DFT results

## Be1 Cd1 Te2 (P-42c)
DFT-HSE06 results
calculated minimum direct energy gap: 2.57 eV
calculated band gap including spin-orbit coupling: 2.32 eV

## Cd1 F1 P1 Sr1 (P4/nmm)
DFT-HSE06 results
calculated minimum direct energy gap: 2.08 eV
calculated band gap including spin-orbit coupling: 2.06 eV